| Formula | Space group | Theory | Remark | Mixing energy relative to Fe2Co5Ni5 and Fe2Co5Pd5 in the C2/m structure [meV atom⁻¹] |
|---|---|---|---|---|
| monoclinic Pd3Ni2Co5Fe2 | C2/m | hybrid DFT (HSE06) | doubtful: it includes the strain energy of another functional's geometry | 13.30 |